## unsupported MgO(100) film (NaCl structure, Fm-3m, 8 cation layers), at +2% biaxial strain, bare
r2SCAN+rVV10 results
remark: not checked against measurements
mean d(M–O_5c) at the surface: 2.13 Å
average Bader charge of 5-fold coordinated surface O: -1.68 e